Calculated properties

formula & space group & system & functional & remark & result \\
\hline
MnNi$_{2}$Pt & I-4m2 & Cr dopant on a Mn site (Cr$_{Mn}$), 1 of 8 replaced & DFT (r2SCAN) & doubtful & electronic density of states near the Fermi level (within about 0.4 eV) 0.867 states/eV per atom; spin polarization near the Fermi level -54.96 %; net μ$_{spin}$ per cell 12.65 Bohr magnetons; maximum site-projected spin moment 3.866 Bohr magnetons \\
AgIn$_{2}$Sc$_{3}$ & P-3m1 & Zn dopant on an Ag site (Zn$_{Ag}$), 1 of 6 replaced & hybrid DFT (HSE06) & - & ΔE$_{sub}$ -0.03 eV \\
NbSnTa & I4mm & neutral antisite Nb on the Ta sublattice (Nb$_{Ta}$), calculated in a cell of 27 atoms & r2SCAN+SOC & - & electronic density of states near the Fermi level (within about 0.4 eV) 0.458 states/eV per atom \\
OTi$_{5}$ & C2/c & neutral vacancy on the Ti sublattice (V$_{Ti}$) (site 2 of 3), calculated in a cell of 36 atoms & DFT (r2SCAN) & - & electronic density of states near the Fermi level (within about 0.4 eV) 0.812 states/eV per atom \\
Cu$_{2}$Se$_{2}$Sr & P-3m1 & (11-20)-oriented surface, 10.3 Å thick film & r2SCAN+D3(BJ) & - & surface energy γ 0.65 J/m2 \\
Au$_{2}$CaIn & P6$_{3}$/mmc & (10-10)-oriented surface, 12.2 Å thick film & DFT (r2SCAN) & - & mean nearest-neighbor separation 2.859 Å; slab thickness d between the centres of the outermost atoms 10.64 Å; min. internuclear distance 2.754 Å \\
Ni$_{7}$P$_{4}$Sc$_{3}$ & C2/m & Mn dopant on a Ni site (Mn$_{Ni}$) (site 2 of 4), 1 of 14 replaced & DFT (PBEsol) & - & ΔE$_{sub}$ 0.46 eV \\
ZrTa5Ru8Ga2 & P2/m & - & DFT (PBEsol) & - & enthalpy of formation -0.45 eV per atom \\
Cu7In6 & R-3m & (10-11) surface, 8.9 Å film & HSEsol & - & electronic density of states near the Fermi level (within about 0.2 eV) 0.243 states/eV per atom \\
NiZn$_{4}$Zr$_{5}$ & P4/mmm & (110)-oriented surface, 9.2 Å thick film & r2SCAN+rVV10 & - & surface energy γ 1.97 J/m2 \\
ordered Zr$_{0.25}$Ti$_{0.75}$Ge$_{0.75}$Si$_{1.25}$ & P2 & As dopant on a Ge site (As$_{Ge}$) (next to 2 Ge, 3 Si, 3 Ti and 2 Zr), 1 of 9 replaced & DFT (LDA) & doubtful: it includes the strain energy of another functional's geometry & ΔE$_{sub}$ -0.54 eV \\
CoNi$_{2}$Pd & R3m & (11-20)-oriented surface, 3.8 Å thick film & hybrid DFT (HSE06) & doubtful: the run may have ended in a false, metastable or unconverged electronic or spin state & net spin moment 1.07 Bohr magnetons per atom \\
AuLaSi & P-6m2 & Y dopant on a La site (Y$_{La}$), 1 of 8 replaced & DFT (r2SCAN) & - & electronic density of states near the Fermi level (within about 0.4 eV) 0.561 states/eV per atom \\
Ce$_{6}$MgSn & P4/mmm & - & DFT (PBEsol) & - & enthalpy of formation -0.09 eV per atom \\
Ge$_{2}$Nb$_{2}$Ti & P4/mbm & neutral vacancy on the Ti sublattice (V$_{Ti}$), 30-site supercell, all Δμ = 0 relative to the elemental phases & DFT (LDA) & doubtful: it includes the strain energy of another functional's geometry & formation energy 3.23 eV \\
Ta6PtSn & Pm-3 & - & DFT (r2SCAN) & - & cell length a 5.235 Å \\
MoTa$_{7}$ & I4/mmm & (100)-oriented surface, 9.2 Å thick film & DFT (PBEsol) & doubtful & electronic density of states near the Fermi level (within about 0.2 eV) 1.105 states/eV per atom \\
Nb4Mo3Ru2 & P-3m1 & - & PET-OMat-S (machine-learned potential) & - & elastic stiffness c44 102.2 GPa; isotropic Poisson ratio (VRH) 0.327; longitudinal wave velocity of the polycrystalline aggregate 5.951 km/s; transverse wave speed c$_{T}$ in a polycrystalline solid 3.017 km/s; Debye temperature from elastic constants 396.1 K \\
BrHORb$_{2}$ & P2$_{1}$/m & (010)-oriented surface, 4.4 Å thick film & DFT (r2SCAN) & - & CBM depth below vacuum 1.10 eV \\
CaSr$_{5}$Zn$_{6}$ & Cmmm & - & DFT (PBEsol) & - & enthalpy of formation -0.15 eV per atom \\
RuTlF6 & R-3m & - & SCAN+rVV10 & - & net spin moment 0.38 Bohr magnetons per atom \\
GaHRbSb & P3m1 & (11-20)-oriented surface, 8.7 Å thick film & DFT (LDA) & doubtful: it includes the strain energy of another functional's geometry & surface energy γ 0.54 J/m2 \\
Fe$_{6}$GaSi & P4/mmm & - & DFT (PBEsol) & - & electronic density of states near the Fermi level (within about 0.4 eV) 0.957 states/eV per atom; spin polarization near the Fermi level -3.03 %; G$_{H}$ 93.11 GPa; polycrystalline Young's modulus (Hill) 244.0 GPa; elastic stiffness c11 387.7 GPa; elastic stiffness c12 68.49 GPa \\
GeLaTa & P4/nmm & Ga dopant on a Ge site (Ga$_{Ge}$), 1 of 8 replaced & DFT (r2SCAN) & - & cell length a 4.082 Å; unit cell dimension c 8.484 Å; average of the 8 shortest interatomic distances from the doping site 2.926 Å; relative variation of the volume per atom 0.601 % \\